DFT results

Formula, System, Functional, Remark, Result
amorphous In-Ga-Zn oxide (In:Ga:Zn = 3:1:2), "In atom (neighbours O at 2.04, 2.15, 2.16 and 2.29 Å; H at 1.85 Å; nearest metal In at 3.22 Å; 1.85 Å from the defect) at an O vacancy holding one H (charge +1; as H on metal; the missing O was bonded to 2 In, 1 Ga and 1 Zn; nearest metals In at 2.0 Å, In at 2.2 Å, Ga at 2.3 Å, Zn at 2.9 Å and Ga at 3.3 Å)", HSE06 on r2SCAN geometries, "such values missed their lab check, which had only other elements; a learned potential made the glass", nuclear quadrupole interaction constant C_Q(¹¹⁵In) 181 MHz; electric field gradient asymmetry parameter 0.39
amorphous 2:1:1 indium-gallium-zinc oxide, "In atom (bonded to 6 O; 3.58 Å from the defect) at an O vacancy (charge +2; the missing O was bonded to 1 In and 2 Ga; nearest metals In at 2.1 Å, Ga at 2.6 Å, Ga at 2.7 Å, Zn at 3.2 Å and In at 3.3 Å)", HSE06 on r2SCAN geometries, "such values missed their lab check, which had only other elements; a learned potential made the glass", nuclear quadrupole interaction constant C_Q(¹¹⁵In) 130 MHz
amorphous InGaZnO4 of low density (4.75 g/cm³), "In atom (neighbours O at 2.07, 2.07, 2.11 and 2.20 Å; nearest metal Ga at 3.21 Å; 2.62 Å from the defect) at an O vacancy (charge +2; the missing O was bonded to 3 In; nearest metals In at 2.4 Å, In at 2.6 Å, In at 2.9 Å, Zn at 3.1 Å and In at 4.0 Å)", DFT-r2SCAN, "such values missed their lab check, which had only other elements; a learned potential made the glass", nuclear quadrupole interaction constant C_Q(¹¹⁵In) 392 MHz; electric field gradient asymmetry parameter 0.69
amorphous 1:3:6 indium-gallium-zinc oxide, "In atom (bonded to 6 O at 2.08 to 2.35 Å), defect-free quenched configuration #1", HSE06 on r2SCAN geometries, "such values missed their lab check, which had only other elements; a learned potential made the glass", nuclear quadrupole interaction constant C_Q(¹¹⁵In) -107 MHz
amorphous In-Ga-Zn oxide (In:Ga:Zn = 2:2:1), "In atom (bonded to 6 O at 2.12 to 2.61 Å), defect-free, quenched sample 1", LAK on r2SCAN geometries, "such values missed their lab check, which had only other elements; a learned potential made the glass", nuclear quadrupole interaction constant C_Q(¹¹⁵In) 313 MHz
In-Ga-O in the amorphous phase (In:Ga at. ratio 3:1), "In atom (bonded to 6 O at 2.04 to 2.36 Å), defect-free quenched configuration #1", LAK on r2SCAN geometries, "such values missed their lab check, which had only other elements; a learned potential made the glass", nuclear quadrupole interaction constant C_Q(¹¹⁵In) -317 MHz
amorphous 5:1:6 indium-gallium-zinc oxide, "In atom (bonded to 5 O at 2.08 to 2.29 Å) (the higher in coupling of 2 such), defect-free quenched configuration #1", HSE06 on r2SCAN geometries, "such values missed their lab check, which had only other elements; a learned potential made the glass", nuclear quadrupole interaction constant C_Q(¹¹⁵In) 348 MHz
amorphous In-Ga-Zn oxide (In:Ga:Zn = 10:1:1), "In atom (bonded to 5 O and 1 H; to 5 O without the defect; 1.83 Å from the defect) at interstitial H (charge -1; as H on metal; nearest metals In at 1.8 Å, In at 1.8 Å, In at 3.2 Å, In at 3.3 Å and In at 3.5 Å)", DFT-r2SCAN, "such values missed their lab check, which had only other elements; a learned potential made the glass; usually not the lowest form at this charge; includes a lasting rearrangement of the glass", nuclear quadrupole interaction constant C_Q(¹¹⁵In) -163 MHz; electric field gradient asymmetry parameter 0.07
amorphous 3:1:1 indium-gallium-zinc oxide, "In atom (bonded to 6 O at 2.06 to 2.28 Å), defect-free quenched configuration #4", HSE06 on r2SCAN geometries, "such values missed their lab check, which had only other elements; a learned potential made the glass", nuclear quadrupole interaction constant C_Q(¹¹⁵In) 231 MHz
amorphous 5:1:3 indium-gallium-zinc oxide, "In atom (with a share of the trapped electrons; neighbours O at 2.07, 2.22, 2.23, 2.36 and 2.42 Å; nearest metal In at 3.01 Å; 2.06 Å from the defect) at an O vacancy (charge 0; the missing O was bonded to 4 In; nearest metals In at 1.7 Å, In at 1.9 Å, In at 2.1 Å, In at 2.6 Å and Zn at 3.2 Å)", DFT-r2SCAN, "such values missed their lab check, which had only other elements; a learned potential made the glass; it may ionize in a larger cell", nuclear quadrupole interaction constant C_Q(¹¹⁵In) -265 MHz; electric field gradient asymmetry parameter 0.88
In-Ga-O in the amorphous phase (In:Ga at. ratio 1:1), "In atom (bonded to 5 O; 2.78 Å from the defect) at an O vacancy holding two H (charge +2; as one H on metal and a hydroxyl; the missing O was bonded to 2 In and 1 Ga; nearest metals Ga at 1.9 Å, In at 2.3 Å, In at 2.3 Å, Ga at 3.6 Å and In at 3.7 Å)", DFT-r2SCAN, "such values missed their lab check, which had only other elements; a learned potential made the glass", nuclear quadrupole interaction constant C_Q(¹¹⁵In) 204 MHz; electric field gradient asymmetry parameter 0.59
non-crystalline In₂O₃, "In atom (bonded to 6 O at 2.11 to 2.25 Å) (the higher in coupling of 2 such), defect-free quenched configuration #4", HSE06 on r2SCAN geometries, "such values missed their lab check, which had only other elements; a learned potential made the glass", nuclear quadrupole interaction constant C_Q(¹¹⁵In) 192 MHz
amorphous 1:1:4 indium-gallium-zinc oxide, "In atom (bonded to 5 O at 2.09 to 2.19 Å), defect-free quenched configuration #3", HSE06 on r2SCAN geometries, "such values missed their lab check, which had only other elements; a learned potential made the glass", nuclear quadrupole interaction constant C_Q(¹¹⁵In) -138 MHz
In-Zn-O in the amorphous phase (In:Zn at. ratio 1:2), "In atom (bonded to 5 O; 2.43 Å from the defect) at interstitial H (charge -1; as a hydroxyl; nearest metals Zn at 2.4 Å, In at 2.4 Å, In at 2.8 Å, Zn at 3.0 Å and In at 3.0 Å)", LAK on r2SCAN geometries, "such values missed their lab check, which had only other elements; a learned potential made the glass; it may ionize in a larger cell; metals trap two of the electrons, and in HSE06 such forms are almost never as stable as charge +1", nuclear quadrupole interaction constant C_Q(¹¹⁵In) 230 MHz
amorphous 3:2:1 indium-gallium-zinc oxide, "In atom (bonded to 5 O; 2.63 Å from the defect) at an O vacancy (charge +2; the missing O was bonded to 4 In; nearest metals In at 2.4 Å, In at 2.6 Å, In at 2.6 Å, In at 2.7 Å and Ga at 3.8 Å)", HSE06 on r2SCAN geometries, "such values missed their lab check, which had only other elements; a learned potential made the glass", nuclear quadrupole interaction constant C_Q(¹¹⁵In) -358 MHz
amorphous 4:1:1 indium-gallium-zinc oxide, "In atom (bonded to 6 O at 2.06 to 2.44 Å), defect-free quenched configuration #1", r2SCAN with semicore states, "such values missed their lab check, which had only other elements; a learned potential made the glass", nuclear quadrupole interaction constant C_Q(¹¹⁵In) -263 MHz